reduced-density amorphous InGaZnO4 (ρ = 5.24 g cm⁻³), O atom (bonded to 1 Ga and 2 Zn; 2.90 Å from the defect) at an O vacancy holding two H (charge +2; as one H on metal and a hydroxyl; the missing O was bonded to 2 Ga and 1 Zn; nearest metals Ga at 1.7 Å, Ga at 1.9 Å, In at 4.0 Å, Ga at 4.0 Å and Zn at 4.2 Å) by r2SCAN (remark: not checked against measurements; a learned potential made the glass; without the cell's charged background, about 0.2 eV higher per unit of positive charge; with the core hole its sign may differ) => initial-state ΔBE(O 1s) vs. the O mean in the defect-free film -0.56 eV, O 1s BE shift (initial state only, same atom, defective minus pristine) 0.38 eV
bare Ru(0001), C atom (in C12H10Mo; bonded to 2 C and Mo, and to 2 Ru of the surface; one of 2 alike) of reacted Mo(C6H6)2 (split into C12H10Mo (on Ru) and 2 × H (on Ru)), coverage 0.99 per nm² by PBEsol ΔSCF on r2SCAN+rVV10 geometries (remark: its lab check passed, but had no case like this; other products may be lower) => C 1s core-level binding energy relative to EF (calibrated against one experimental peak) 284.29 eV
SiHBr3* → SiBr3* + H* on the Si-terminated TaSi2(10-12) surface by harmonic transition-state theory on optB88-vdW//rev-vdW-DF2 (remark: the same calculation in rev-vdW-DF2 missed its lab check on barriers; the saddle is mainly another motion than the bond's breaking) => decadic logarithm of the forward rate coefficient in s⁻¹ at 200 °C 11.1, decadic logarithm of the forward rate coefficient in s⁻¹ at 300 °C 11.3, decadic logarithm of the forward rate coefficient in s⁻¹ at 400 °C 11.4, log10 kb (s⁻¹ per site, unit coverages) at 300 °C 3.6, log10 of the reactive uptake coefficient per gas-surface collision at T = 300 °C -0.7
AlN(10-10), with one NH2 on each top Al and one H on each top N, reaction N-AlMeCl* + NH3 → N-AlCl(NH2)* + CH4 (co-reactant's ligand exchange; following N-H* + AlMe2Cl → N-AlMeCl* + CH4; the grafted Al is bonded to one N and one NH2 of the surface), 0.93 nm² cell by rev-vdW-DF2//r2SCAN+rVV10 (remark: not checked against measurements) => E_ads before reaction (negative = bound) -0.37 eV, reaction energy from separated reactants to separated products -1.01 eV, energy of the separated products relative to the separated reactants, at the best site found -1.10 eV, reaction energy from separated reactants to adsorbed products, before desorption -1.21 eV, E_des (product) 0.20 eV
gas-phase dissociative electron attachment e⁻ + n-C3F7I → CF2ICF2⁻ (as loosely held pieces) + CF3, parent molecule: heptafluoro-1-iodopropane by r2SCAN-D4//ωB97X-D3(BJ) (remark: not checked against measurements) => thermochemical threshold Eth(0 K) 0.61 eV
Ge-doped polar orthorhombic Hf0.5Zr0.5O2 (Pca2₁) with Ge on 6.25% of cation sites, (111) thin film under -1% epitaxial strain, equal biaxial, one Hf15Zr15Ge2O64 SQS supercell, single-domain, Cartesian 1 along the longest lattice vector of the polar cell, 3 along +P with fluorite as the zero of polarization by r2SCAN+rVV10 (remark: not checked against measurements) => C11 341 GPa, C22 390 GPa, C33 392 GPa, C23 135 GPa, C13 106 GPa, C12 134 GPa
HF adsorbed on Si(111), with one F on each top Si atom, coverage 0.87 per nm², intact by r2SCAN+rVV10 (remark: not checked against measurements; an idealized termination) => Ead (negative values indicate attraction to the surface) -0.17 eV
3C-SiC (F-43m), Al migration by the interstitial mechanism, path: the lowest for long-range travel, charge +3 by r2SCAN (remark: not checked against measurements) => migration energy ΔEm 3.05 eV, activation volume for migration (positive when the barrier increases with pressure) 1.7 Å³, ∂Em/∂ε_biax in the (001) plane, tensile strain positive -33 meV/%, (∂Em/∂ε)_min over orientations, uniaxial stress along [110], tension positive -62 meV/%, upper limit over orientations of the slope of hopping barrier versus tensile strain, uniaxial loading along [110] 26 meV/%
Mo (Im-3m), Os on Mo's site by RPBE + defect scattering theory => residual resistivity per atomic percent in the dilute limit 1.37 μΩ cm per at.%
aqueous equilibrium [MoO(O2)2(OH)]⁻ + H2O2 ⇌ [MoO(HO2)(O2)2(H2O)]⁻, ligand, in any protonation state: peroxide by DLPNO-CCSD(T)/CBS//B3LYP-D4 plus ωB97M-V/SMD solvation with no outer waters (remark: not checked against measurements, and ωB97M-V/SMD's mean absolute error on binding constants is 8.1 log units) => logarithm of the equilibrium constant (log_10 K) at 25 °C -1.1
quartz (silicon(IV) oxide) (P3221, trigonal), Li diffusing interstitially, path: the lowest for long-range travel along one line, charge +1 by PBEsol (remark: not checked against measurements) => migration energy ΔEm 0.12 eV, activation volume for migration (positive when the barrier increases with pressure) -0.5 Å³, ∂Em/∂ε_biax in the (001) plane, tensile strain positive -3 meV/%, (∂Em/∂ε)_min over orientations, uniaxial stress along [100], tension positive -8 meV/%, upper limit over orientations of the slope of hopping barrier versus tensile strain, uniaxial loading along [100] 12 meV/%
HF2⁻-induced splitting of Si(OH)3-OSi(OH)3 (SiO2 model cluster) at its Si–O bond under aqueous conditions, 3 additional explicit H₂O, etchant at 1 mol L⁻¹, associative reaction path by LC-ωPBE-D3(BJ)/SMD//B3LYP-D4 (remark: this method missed its lab check) => free energy of activation ΔG_act (25 °C, max. rise from reactants or any prior minimum) 48.9 kJ mol⁻¹, lg(k/s⁻¹) per bond from Eyring theory at 25 °C and c(etchant) = 1 mol/L 4.2
H⁻ production by DEA to gas-phase CHClBrI with CClBrI as the neutral fragment by B2GP-PLYP-D3(BJ)//ωB97X-D3(BJ) (remark: not checked against measurements) => thermochemical threshold Eth(0 K) 3.33 eV
hydroxylated m-HfO2(-111) slab with 2.3 singly coordinated and 2.3 bridge-bonded OH groups per nm² of surface, surface O atom (bonded to 3 Hf, and to Mo of the adsorbate; 1.5 Å below the adsorbate-free surface's top heavy atom) beside the adsorbed product of the step O-MoO2Cl* + H2O → O-MoO2(OH)* + HCl (earlier: MoO2Cl2 binds at O-H and loses Cl as HCl), at a coverage of 0.76/nm² by r2SCAN ΔSCF on r2SCAN+rVV10 geometries (remark: its lab check passed, but had no case like this; the product may have lower forms) => O 1s XPS peak position on a binding-energy scale zeroed at the adsorbate-free surface's vacuum level and calibrated with one measured line 535.25 eV, O 1s binding energy shift relative to the substrate peak 0.05 eV, initial-state contribution to the O 1s core-level shift relative to the substrate peak -0.03 eV, O 1s XPS shift due to final-state effects, measured from the substrate's own peak 0.08 eV
dissociation of SnH3(CF3) into SnH2(CF3) and H in the gas phase by CCSD(T)//ωB97X-D3(BJ) (remark: not checked against measurements) => dissociation energy at 0 K 3.24 eV
SiO2/Si(001) stack, Si atom (bonded to 4 O at 1.59 to 1.63 Å; 1.6 Å into the amorphous SiO2 from the interface) in a stack by HSE06 ΔSCF (remark: atoms' shifts narrowly missed their lab check; one small model of the interface; the frozen core made Si's shifts 12% too large in test molecules; includes this model's interface dipole) => Si 2p chemical shift from the average binding energy in the bulk-like region of the elemental Si 3.70 eV
amorphous In-Ga oxide (In:Ga = 3:1), In atom (bonded to 5 O and 1 H; to 6 O without the defect; 2.05 Å from the defect) at an O vacancy holding one H (charge -1; as H on metal; the missing O was bonded to 3 In and 1 Ga; nearest metals In at 2.1 Å, Ga at 2.2 Å, In at 2.5 Å, In at 2.7 Å and In at 3.7 Å) by r2SCAN (remark: not checked against measurements; a learned potential made the glass; it may ionize in a larger cell; metals trap two of the electrons, and in HSE06 such forms are almost never as stable as charge +1; without the cell's charged background, about 0.2 eV higher per unit of positive charge; with the core hole its sign may differ) => initial-state ΔBE(In 1s) vs. the In mean in the defect-free film 0.49 eV, In 1s BE shift (initial state only, same atom, defective minus pristine) 0.09 eV
reaction of NH2OH, via its O atom, with the SiO2 cluster model Si(OSiH3)F2-OSiH3 that breaks the Si–O bond in aqueous solution, 3 additional explicit H₂O, etchant at 1 mol L⁻¹, associative reaction path by PBE0-D3(BJ)/SMD//B3LYP-D4 (remark: this method missed its lab check) => Gibbs free energy of association of the separated reactants into the reactant complex at 25 °C 29.0 kJ mol⁻¹, Gibbs energy of activation Δ‡G for TS1 measured from the isolated reactants (formation of the Si-O bond, 25 °C) 40.8 kJ mol⁻¹, Gibbs free energy at 25 °C of adduct intermediate Int1 referenced to the infinitely separated reactants 4.5 kJ mol⁻¹, ΔG‡(TS2) with respect to the separated reactants for Si–O bond formation at 25 °C 32.3 kJ mol⁻¹, free energy of intermediate 2 (an adduct) with respect to the isolated reactants at 25 °C 27.6 kJ mol⁻¹, G(TS3, 3 H transfers) − ΣG(isolated reactants) at 25 °C 51.8 kJ mol⁻¹
amorphous Ga-Zn oxide (Ga:Zn = 5:1), random atom, defect-free by r2SCAN ΔSCF (remark: not checked against measurements; a learned potential made the glass) => O 1s core-level binding energy shift relative to the O average in the defect-free film (maximum over 16 sites) 0.82 eV, O 1s ΔBE spread (1σ over 16 sites) 0.50 eV, ΔBE(O 1s) vs. the defect-free film's O mean, avg. of the 4 sites bonded to 2 Ga + 1 Zn -0.03 eV, mean shift in O 1s core-electron binding energy (ΔCEBE) across the 7 sites whose first coordination shell is 3 Ga, measured from the O average in the defect-free film 0.30 eV, Zn 2p BE shift vs. the defect-free film's Zn mean (average of 4 sites) -0.35 eV, ΔBE(Zn 2p) relative to the Zn mean in the defect-free film (min of 4 sites) -0.54 eV
amorphous Al2O3 substrate (OH coverage 7.2 nm⁻²) on which Mo(C6H6)2 has reacted to give surface-bound Mo(C6H6) and free C6H6, H2 adsorbed, cell footprint 1.11 nm² by r2SCAN+rVV10 (remark: not checked against measurements; one patch of a glass that a learned potential made; the precursor's own reaction is doubtful; the slab has a lower form) => adsorption energy for molecular (undissociated) adsorption, negative if favorable -0.40 eV
the gas-phase dissociative electron attachment e⁻ + Et2S → CH3CH2SCH2 + CH3⁻, parent molecule: diethyl sulfide by ωB97M-V//ωB97X-D3(BJ) (remark: not checked against measurements) => thermochemical threshold Eth(0 K) 3.40 eV
Sm-doped polar orthorhombic HfO2 (Pca2₁) with Sm on 12.5% of cation sites and charge-compensating vacancies on 3.12% of O sites, σ = 0, Hf28Sm4O62 SQS (one configuration), monodomain, direction 1 = longest axis, direction 3 = +P defined from the fluorite structure by r2SCAN (remark: not checked against measurements) => C11 320 GPa, C22 371 GPa, C33 375 GPa, C23 130 GPa, C13 107 GPa, C12 137 GPa